Q: What does GAM give for MnPt3O8 (space group R-3m) (remark: not the ground state)?
A: The maximum site-projected spin moment is 3.201 μ_B.

Task: estimate the HSE result for the (001) surface of Sr3Si2As4 (space group C2/c) (9.3 Å film).
Answer: EA 2.86 eV

Q: What does vdW-DF-C09 give for a (100) film of TiCo2Al (about 9 Å thick (on the ordered crystal's own axes), with Mg for the outermost Al) (remark: doubtful: the cells may be in different spin or electronic states, so their differences needn't come from the stated change)?
A: The electronic DOS in a window of about ±0.2 eV centered on the Fermi energy is 0.891 states/eV per atom.

Q: What does GGA-PBEsol give for a slab model of the (001) surface of ScZnIn$_2$ (about 7 Å thick ({0001} on the underlying hexagonal axes), with Ga for the outermost In)?
A: The mean nearest-neighbor separation is 2.863 Å, the distance between the outermost atomic planes is 4.741 Å and the minimum distance d$_{min}$ from a substitution site to any atom in the rest of the slab is 2.845 Å.

Task: estimate the HSE result for lutetium scandate (11$\bar{2}$0) (space group P6$_3$/mmc, No. 194) (3.5 Å film).
Answer: calculated electronic band gap 4.70 eV

Task: estimate the HISS result for the (110) surface of SrV3O8 (space group C2/m) (14.0 Å film).
Answer: valence band maximum below the vacuum level 7.44 eV

Q: What does SevenNet-l3i5 (machine-learned potential) give for fluorine at the nitrogen position (F$_{\mathrm{N}}$) (site 3 of 3) in Ti$_5$NbC$_3$N$_3$ (space group P3m1, No. 156) (1 in 12)?
A: The substitution energy is -0.82 eV.

Q: What does GLLB-SC give for Ga2S3 (space group Cmc21)?
A: The calculated electronic band gap is 3.05 eV.
Experiment gives Ga2S3 (Cc) a band gap of 3.2 eV.